formula	symmetry	theory	result
InCo8	I4/mmm	r2SCAN	resistivity × MFP, worst axis 15.6 ×10⁻¹⁶ Ω m²; degree of spin polarization of the current 70 %
ordered Hf0.5Zr0.5Pt	Amm2	r2SCAN	resistivity × MFP, worst axis 23.1 ×10⁻¹⁶ Ω m²
Pd3RhSi4	Pm	r2SCAN	resistivity × MFP, worst axis 30.2 ×10⁻¹⁶ Ω m²
NbCaGe	P4/nmm	r2SCAN	resistivity × MFP, worst axis 89.5 ×10⁻¹⁶ Ω m²
Sr3MgGa2	P4/mmm	r2SCAN	resistivity × MFP, worst axis 19.8 ×10⁻¹⁶ Ω m²
Au4Cu2Ba3	C2/m	r2SCAN	resistivity × MFP, worst axis 36.8 ×10⁻¹⁶ Ω m²
Mo2VNb2	R-3m	r2SCAN	resistivity × MFP, worst axis 9.04 ×10⁻¹⁶ Ω m²
Cr8N	P42/mnm	r2SCAN	resistivity × MFP, worst axis 42.9 ×10⁻¹⁶ Ω m²